r²SCAN molecular dynamics predicts that the recoil ejection of HCl from the surface of hydroxylated monoclinic HfO2(001), with 7.6 bridging OH per nm², then modified (added HCl: 7.6 per nm²) (HCl with no covalent bonds to the surface and its Cl outermost, kicked as a whole along the outward normal with 0.3624 eV, 1.06 nm² cell, 0 K, single trajectory) has a Δr_max of the slab atoms as the ejected HCl comes clear of 0.18 Å.

rev-vdW-DF2//r²SCAN+rVV10 predicts that the reaction GaCl3(g) → GaCl2* + Cl* (dissociative adsorption; GaCl2 goes to the Al rest atom and Cl to the Al adatom) at an adatom and the nearest rest atom (bare Al and bare Al) on AlN(0001)-(2×2)-Al_ad, clean surface (surface cell area 1.00 nm²) (remark: not checked against measurements; other bonds change too) has a reaction energy ΔE, separated reactants → product of -4.06 eV.

DFT (r2SCAN) predicts that F on O's site next to Na on Zn's site in wurtzite ZnO (P63mc) (charge 0, Cs symmetry, atom: the defect's F, with 3 Zn and 1 Na as neighbours) has a largest wavenumber from the one-atom partial Hessian (rest of the lattice frozen) of 293 cm-1, an Einstein wavenumber along the intermediate principal axis (all other atoms fixed) of 280 cm-1 and an Einstein wavenumber along the softest principal axis (all other atoms fixed) of 269 cm-1.

optB88-vdW//rev-vdW-DF2 predicts that the reaction (MeCp)* → cyclo[C(CH2)CHCHCHCH]* + H* on Si-terminated HfSi(210) (axes b < c < a) (remark: not checked against measurements) has a reaction energy E_rxn, non-interacting separate adsorbates of 0.34 eV.

transition-state theory with Eckart tunneling on ωB97M-V//ωB97X-D3(BJ) gives the gas-phase reaction Hf(CH3O)(MeCp)2(CH3) + cyclo[OSiH2OSiH2OSiH2] → Hf(OSiH2OSiH2OSiH2OCH3)(MeCp)2(CH3) (second reactant: a molecular model of a siloxane ring of three Si; surface modeled: silica) (remark: not checked against measurements; overstated, as the saddle lies below the reactants) a log10 P_rxn (per collision, T = 100 °C, high-pressure limit) of -8.2, a log10 P_rxn (per collision, T = 200 °C, high-pressure limit) of -8.2, a log10 P_rxn (per collision, T = 300 °C, high-pressure limit) of -8.2 and a log10 P_rxn (per collision, T = 400 °C, high-pressure limit) of -8.1.

TASK predicts that nitrogen on the silicon site near the Si3N4/silicon(001) interface (2.1 Å from interface 1 on the Si side) (remark: one site in one model; one charge is only metastable; includes a wider rearrangement of the stack; the same calculation in HSE06 missed its lab check) has an ε(-1/-2) − E_VBM, Si of 1.05 eV.

HSE06 at r²SCAN's lattice predicts that a Ge_Zr-Si_Zr pair in monoclinic zirconia (charge state +1, C1 symmetry) has a mean Si–O distance (defect Si to 4 O neighbours) of 1.655 Å.

harmonic transition-state theory on rev-vdW-DF2 predicts that the reaction Ni(iPr-amd)2* → Ni(iPr-amd)* + iPr-amd* on Ni/Si-terminated NiSi(111) precovered with 3.9 CH3 per nm² (1.54 nm² cell, iPr-amd: N,N'-diisopropylacetamidinate) (remark: this method missed its lab check on clean surfaces' barriers; an adsorbed state may be short-lived; the surface itself rearranges; the layer rearranges into a higher form than its reference, and a lower one may exist; a lower path may have been missed; may be too fast, as any rise to the separated fragments isn't counted) has a 200 °C forward rate constant, log10(k/s⁻¹) of 4.1, a 300 °C forward rate constant, log10(k/s⁻¹) of 4.7 and a 400 °C forward rate constant, log10(k/s⁻¹) of 5.1.

DFT (r2SCAN) gives an In atom (neighbours O at 2.07, 2.08, 2.09, 2.11 and 2.20 Å; nearest metal In at 2.98 Å; 2.6 Å from the defect) at interstitial H (charge +1; as a hydroxyl; nearest metals In at 2.5 Å, In at 2.6 Å, Ga at 2.9 Å, In at 3.2 Å and In at 3.5 Å) in amorphous InGaZnO4 of low density (5.53 g/cm³) (remark: such values missed their lab check, which had only other elements; a learned potential made the glass) a C_Q(¹¹⁵In) of 203 MHz and an electric field gradient asymmetry parameter of 0.64.

HISS predicts that a Se vacancy with added 2 F near the interface of amorphous Al2O3 on monolayer WSe2 (distance to interface 1 = 1.6 Å, in 1L-WSe2) (remark: one site in one model; shallow levels aren't counted; the passivant doesn't stay bonded at the defect; includes a wider rearrangement of the stack) has a charge state of lowest formation energy for EF at the WSe2 monolayer VBM of 0.00 e and an energetically favored charge state for a Fermi energy at the bottom of the conduction band of single-layer WSe2 of -3 e.

DFT (r2SCAN) predicts that O vacancy with added H near the amorphous La2O3/amorphous SiO2 interface (6.0 Å deep in a-SiO2, measured from interface 1) (remark: one site in one model; this method missed its lab check) has a silicon-hydrogen bond length, charge state +1 of 1.463 Å, a harmonic Si–H stretching wavenumber in charge state +1 of 2324 cm-1, an anharmonic ν(Si-H), q = +1 of 2260 cm-1, a harmonic vibrational frequency of the Si-D stretch, charge +1 of 1672 cm-1 and an anharmonic Si-D stretch wavenumber at charge state +1 of 1639 cm-1.

HSE06 at r²SCAN's lattice predicts that a Hf_Ge-H_i pair in quartz-type germanium dioxide (charge state +1, C1 symmetry) has a H–O bond length at the defect of 1.005 Å and a H...O separation between the hydrogen of the defect and the closest acceptor it points towards of 1.635 Å.